Calculated properties

Within DD-r2SCAN, Al on Hf's site next to a vacancy of O in monoclinic HfO2 (P21/c) (on the O site with 3 Hf neighbours at a mean 2.08 Å, net spin 0 μB at charge +1 and 1 μB at charge 0) (remark: such barriers missed their lab check, and real ones can be far lower) is found to have a classical capture barrier from the configuration-coordinate curves (electron capture at charge +1) of 0.13 eV and a Marcus capture barrier (electron capture at charge +1) of 0.10 eV.